| Compound | Symmetry | Case | Theory | Remark | Result |
|---|---|---|---|---|---|
| Al7BN8 | Cm | substitutional vanadium on the aluminum site, 4b position, fractional coordinates 0.34, 0.24, 0.17 | HSE06 hybrid DFT | - | (2+/+) CTL above the VBM 1.82 eV; (2+/+) CTL below the CBM 3.24 eV; (+/0) CTL above the VBM 2.21 eV; (+/0) CTL below the CBM 2.85 eV; (0/-) CTL above the VBM 4.12 eV; (0/-) CTL below the CBM 0.94 eV |
| AlCuTeSe (110) surface | I2_12_12_1 | outermost layer CuAlTe2, subsurface CuAlSe2, from the bulk band edges | HSE06 hybrid DFT | - | E_vac − E_VBM 5.7 eV |
| TiSr2O3F2 | P4/nmm | point defect Va_O, Wyckoff position 4f (0.75, 0.25, 0.29) | r²SCAN with HSE06 band edges | further charges may be stable | (2+/+) CTL above the VBM 2.48 eV; (2+/+) CTL below the CBM 1.48 eV; (+/0) CTL above the VBM 3.21 eV; (+/0) CTL below the CBM 0.75 eV |
| Cu4In3AlSe8 | P1 | (001) surface, ending in Se over In and Se, from the bulk band edges | r2SCAN meta-GGA | - | E_vac − E_VBM 5.2 eV |
| Ag2BaO2 | I4_1/amd | point defect Ba_Ag | r²SCAN with HSE06 band edges | - | zero-phonon line energy E_ZPL for capture of a hole by the defect with charge -1 2.68 eV; relaxation energy for hole capture in charge state -1 1.02 eV; luminescence band maximum for radiative capture of a hole by the defect with charge -1 1.66 eV; full width at half maximum of the emission band at room temperature for hole capture at charge -1 0.55 eV |
| Ba3Hf2O7 | I4/mmm | Cl on O's site, site 4e at 0 0 0.31 | r²SCAN with HSE06 band edges | - | (+/0) CTL above the VBM 5.18 eV; (+/0) CTL below the CBM 0.01 eV |
| PtCa4O6 (11-20) surface | R-3c | outermost layer Ca2O2, subsurface Ca | r2SCAN meta-GGA | - | γ_surf 1.0 J/m2 |
| Nb4NiS8 | P6_3/mmc | - | r2SCAN meta-GGA | - | mean atomic volume 18 Å^3/atom |
| CaLaIr2Ga | Imm2 | (101) surface, ending in half a plane of Ga over La and, on the other side, ending in half a plane of Ga over Ca | r2SCAN meta-GGA | - | mean E_surf 1.14 J/m2; mean tensile surface stress averaged over in-plane directions 2.2 N/m |
| Rh6La2B (100) surface | Fm-3m | outermost layer La2Rh2, subsurface Rh4B and, on the other side, outermost layer Rh4B, subsurface La2Rh2 | r2SCAN meta-GGA | - | mean E_surf 1.86 J/m2; mean tensile surface stress averaged over in-plane directions 2.0 N/m |
| SrCaPdO3 | C2/m | neutral Pd vacancy, Pd-rich | r2SCAN meta-GGA | - | formation energy E_f 1.9 eV |
| Mo3Cs2As3 (10-10) surface | P-6m2 | outermost layer half a plane of Cs, subsurface Cs | r²SCAN+rVV10 | - | work function φ 1.5 eV |
| IrBa6O2 (310) surface | C2/c | outermost layer Ba, subsurface Ba, O, Ba, O, half a plane of Ba and 2 Ba | r²SCAN+rVV10 | - | work function φ 2.3 eV |
| KPO3 | P2_1/c | point defect F_O, 4e Wyckoff site, (x, y, z) = (0.27, 0.55, 0.03) | r²SCAN with HSE06 band edges | - | (+/-) CTL above the VBM 4.21 eV; (+/-) CTL below the CBM 2.83 eV |
| B19 RhMo (001) surface | Pmma | outermost layer Rh, subsurface Mo | r2SCAN meta-GGA | - | work function φ 4.8 eV |
| antiperovskite SnBa3O (100) surface | - | outermost layer half a plane of Ba2O, subsurface BaSn | r²SCAN+rVV10 | - | Ba surface-atom displacement along the outward normal, referenced to the slab center -0.20 Å; O surface-atom displacement along the outward normal, referenced to the slab center -0.22 Å |
| CaAl2Si2-type Cd2BaAs2 (10-12) surface | - | outermost layer As, subsurface Cd, from the bulk band edges | r²SCAN+rVV10 | - | E_vac − E_VBM 4.3 eV |
| PbZrO3 | I4/mcm | (110) surface, ending in Pb2O2 over O, from the bulk band edges | r2SCAN meta-GGA | - | E_vac − E_VBM 4.7 eV |
| ZrBaO3 | I4/mcm | point defect Al_Zr | r²SCAN with HSE06 band edges | further charges may be stable | zero-phonon line for electron capture in charge state 0 3.77 eV; d_FC (electron capture, initial charge state 0) 1.18 eV; mean phonon energy of the q → q − 1 electron-capture transition with q = 0 51 meV; lower limit of the Huang-Rhys parameter for electron capture at q = 0 23.0; classical nonradiative multiphonon (NMP) barrier for electron capture in charge state 0 1.43 eV; luminescence band maximum for radiative capture of an electron by the defect with charge 0 2.59 eV |
| stibnite Sb2S3 | Pnma | interstitial S, in the growth that favours it most | r²SCAN+rVV10 with HSE06 band edges | further charges may be stable | defect formation energy at the valence band maximum (q = +4) -1.18 eV; defect formation energy at the valence band maximum (q = +3) -0.55 eV; defect formation energy at the valence band maximum (q = +2) -0.14 eV; defect formation energy at the valence band maximum (q = +1) 0.81 eV; defect formation energy at the valence band maximum (q = 0) 0.99 eV; defect formation energy at the valence band maximum (q = -2) 3.38 eV |
| rock-salt TiC | Fm-3m | germanium dissolved at low concentration | r2SCAN meta-GGA | it replaces C | ΔH_sol at saturation 3.46 eV; ΔV 12.5 Å³ per solute atom; maximum binding energy between the solute and a neighbouring vacancy 0.09 eV |
| Pt3PdY4 (100) surface | Pm | outermost layer Y, subsurface Pd | r2SCAN meta-GGA | - | work function φ 3.1 eV |
| BiNdSr2O6 (010) surface | P2_1/c | outermost layer O, subsurface O and SrO, from the bulk band edges | r2SCAN meta-GGA | 4f levels left out | E_vac − E_CBM 3.7 eV |
| alpha-PbO2-type SnO2 | Pbcn | point defect Co_Sn | r²SCAN with HSE06 band edges | further charges may be stable | no. of unpaired e⁻ (charge +2) 3; no. of unpaired e⁻ (charge +1) 2; no. of unpaired e⁻ (charge 0) 1 |